DFT results

compound & system & functional & remark & log10 of the permeability in mol/(m s Pa) (that cell's, dilute gas, 25 °C) & log10 of the permeability in mol/(m s Pa) (that cell's, dilute gas, 200 °C) & log10 of the permeability in mol/(m s Pa) (that cell's, dilute gas, 400 °C) \\
\hline
hydrogenated amorphous SiCN with 21 atomic percent hydrogen (simulated as Si46N32C26H28) & one CH4 molecule, at one cell's bottleneck, in a ring of 10 Si, 6 C and 4 N atoms, centred 1.82 Å from the nearest atom of the undisturbed glass, closest contact H to H 1.73 Å & transition-state theory on r2SCAN+rVV10 & not checked against measurements; the glass is a bond-switching model; for the intact gas, which may also react with the glass; uncertain by an order of magnitude or more; a real film may be far more permeable & -33.6 & -26.8 & -23.3 \\